Computed values

A C antisite on the Si site complexed with Ti substituting for Si in 4H-SiC in P6₃mc, no. 186 (4H polytype, charge -1, spin 1/2, on the quasi-cubic site of Si and the quasi-cubic site of Si, about C1 symmetry, nucleus: Si with 4 C at 1.83 to 1.90 Å, 3.16 Å from the atom with the most spin) was studied in DD-PBE0 on HSE06 geometries, where its net spin on the atom (in its Voronoi cell) equals 0.013 electrons.

N on O's site next to Sr on Hf's site in HfO2 in Pca21 (charge 0, spin 1/2, on the O site with 3 Hf at a mean 2.10 Å, about C1 symmetry, nucleus: Hf with 7 O at 1.99 to 2.66 Å and 1 N at 2.17 Å, 2.17 Å from the atom with the most spin) was studied in r2SCAN on HSE06 geometries (remark: the electron may be partly the host's own), where its net spin on the atom (in its Voronoi cell) equals -0.004 electrons.